DFT-r2SCAN run on TiRu3P2 (Pmc21), (010) surface, 13.6 Å film finished: average nearest-neighbor distance ⟨d_NN⟩ = 2.330 Å, slab thickness between the outermost nuclei = 12.00 Å, separation of the closest pair of atoms = 2.215 Å
r2SCAN+SOC run on BaCo2Ga9 (P6/mmm), V_{Ga}^{0} (2-fold site), calculated in a cell of 24 atoms finished: density of states N(E) averaged over approximately E_F ± 0.4 eV = 0.406 states/eV per atom
MS1 run on TeS (P1), N_{S} (site 3 of 3), substitution level 1/12 (remark: doubtful) finished: total magnetic moment per cell = 0.964 Bohr magnetons
PBEsol+DMFT run on Cr3NbTi2N6 (P3m1), V_{N}^{0} (site 3 of 6), calculated in a cell of 48 atoms finished: largest paramagnetic-state d-shell local moment at long times = 2.646 Bohr magnetons, maximum instantaneous local moment of a d shell = 2.981 Bohr magnetons
rVV10 run on VSn2Se6 (R-3) (remark: not the ground state; doubtful; without LO-TO splitting) finished: highest Γ-point phonon frequency = 207 cm⁻¹
DFT-PBEsol run on Hf4Mn2Fe5Co (C2/m) finished: avg. distance from Co to its 6 NNs = 2.430 Å, avg. distance from Fe to its 6 NNs = 2.428 Å
BEEF-vdW run on Mg3TiNi4 (P4/mmm), (110) surface, 10.5 Å film finished: vacuum work function = 4.2 eV
DFT (LDA) run on ScRhPtSn (I-4m2), (100) surface, 8.4 Å film finished: density of states N(E) averaged over approximately E_F ± 0.2 eV = 0.650 states/eV per atom